Computed values

r²SCAN+rVV10 run on rs-ZnO with 4.17% La and 2.08% charge-compensating vacancies on the cation sites, fully relaxed, single Zn₄₅La₂O₄₈ SQS finished: volume per cation = 19.97 Å^3
r²SCAN+rVV10 run on polar orthorhombic (Pca21) ZrO2 with Lu on 6.25% of the cation sites and compensating vacancies on 1.56% of the O sites, clamped to the polar phase's (001) plane at 0% biaxial strain, in its own lowest orientation, one quasi-random Zr30Lu2O63 cell finished: volume per cation = 34.14 Å^3, (σ_xx + σ_yy)/2 with z along the plane normal, tensile positive = 0.0 GPa
r²SCAN+rVV10 run on Sr/Zr co-substituted wurtzite AlN with cation-site fractions of 25% Sr and 25% Zr, zero external stress, single Al₂₄Sr₁₂Zr₁₂N₄₈ SQS cell, lowest-lying free (unconstrained) switching path found, 48-f.u. cell finished: V/N_cation at the transition state = 27.59 Å^3, c/a ratio in the transition-state geometry = 1.519, theoretical electronic band gap (at the transition state) = 1.91 eV
r²SCAN+rVV10 run on Mg/Zr co-substituted wurtzite GaN with cation-site fractions of 16.7% Mg and 16.7% Zr, (0001) layer under equibiaxial strain of +2%, one Ga₃₂Mg₈Zr₈N₄₈ special quasi-random cell, domain-wall-free polarity inversion through the h-BN-like layered structure finished: V/N_cation at the transition state = 23.11 Å^3, c/a ratio in the transition-state geometry = 1.416, theoretical electronic band gap (at the transition state) = 1.65 eV
r²SCAN+rVV10 run on polar orthorhombic (Pca21) ZrO₂ with Ga on 6.25% of the cation sites and compensating vacancies on 1.56% of the O sites, (111) film, ε_xx = ε_yy = +2%, single SQS cell (Zr₃₀Ga₂O₆₃), lowest unconstrained switching pathway found, 32 f.u. switched (remark: the saddle is unconfirmed) finished: V/N_cation at the transition state = 34.16 Å^3, theoretical electronic band gap (at the transition state) = 4.16 eV
r²SCAN+rVV10 run on rock salt AlN with Zn on 25% of the cation sites and Sn on 25% of the cation sites, stress-free, one quasi-random Al24Zn12Sn12N48 cell finished: volume per cation = 19.46 Å^3
r²SCAN+rVV10 run on tetragonal (P42/nmc) HfO₂:La with La at a cation-site fraction of 6.25% and compensating V_O at an O-site fraction of 1.56%, film constrained in plane to the (001) net of the polar phase, biaxially strained by 0%, own lowest-energy orientation, alloy modeled by one Hf₃₀La₂O₆₃ SQS (remark: the tetragonal cell is distorted, and is tetragonal only on average) finished: volume per cation = 34.04 Å^3, (σ_xx + σ_yy)/2 with z along the plane normal, tensile positive = 1.8 GPa